Ti3N in R-3c, Sn substituting for Ti, 1 in 24; DFT-PBEsol; substitutional energy 1.51 eV
C54 TiSi2, Ni_Ti, 1/12 substitution; MACE-MPA-0 (machine-learned potential); substitutional energy 1.75 eV
Ag1 O3 Te1 in P2_1/m, Hg_Ag (6-fold site), 1/8 substitution; DFT-PBEsol; substitutional energy 0.39 eV
Al1 Y4 Zn3 in Pmmm, Ca_Y (next to 2 Al and 6 Zn), 1/16 substitution; DFT-PBEsol; substitutional energy 0.35 eV